{"compound": "In4GaSb5", "space_group": "R3m", "system": "(11-20) surface, 4.6 Å film", "method": "PBEsol", "EA [eV]": 3.80}
{"compound": "sodium tantalum nitride NaTaN2", "space_group": "R-3m", "system": "neutral tantalum vacancy (V_Ta), 28-atom cell, chemical potentials of the pure elements", "method": "SevenNet-0+D3(BJ) (machine-learned potential)", "E_f [eV]": 11.66}